Simulation summary

Crystal; Symmetry; Case; Functional; Result
Pt3Zn3Sn2; Pmm2; biaxially strained by +1% in the (010) plane; PBE; density of states within about 0.2 eV of the Fermi level 0.358 states/eV per atom
MoP2; Cmc21; +4.5% shear, axes [100] and [010]; rSCAN; "density of states within about 0.2 eV of the Fermi level 0.161 states/eV per atom; energy relative to the unstrained cell 11.83 meV/atom; shear stress 5.720 GPa"
TaSe2; R-3m; fixed TaS2 cell; PBE+D3(BJ); "density of states within about 0.2 eV of the Fermi level 0.484 states/eV per atom; mean Fermi velocity 6.021 10⁵ m/s"
TiMoSi2; P21/m; -3.6% strain along the [001] axis, no transverse cell relaxation; PBEsol; "density of states within about 0.2 eV of the Fermi level 0.452 states/eV per atom; energy relative to the unstrained cell 17.17 meV/atom; uniaxial stress, positive in tension -10.97 GPa"
WRe2; P-3m1; -; r²SCAN; density of states within about 0.2 eV of the Fermi level 0.810 states/eV per atom
LaIr3Ge2; P6/mmm; -; optB88-vdW; density of states within about 0.2 eV of the Fermi level 0.362 states/eV per atom
CuS; P42/mmc; uniaxial [100] strain of -1.6%; PBEsol; "density of states within about 0.2 eV of the Fermi level 0.378 states/eV per atom; mean Fermi velocity 6.386 10⁵ m/s; energy relative to the unstrained cell 1.911 meV/atom"
CaHfAu2Sn4; P4/mmm; -; WC; density of states within about 0.2 eV of the Fermi level 0.485 states/eV per atom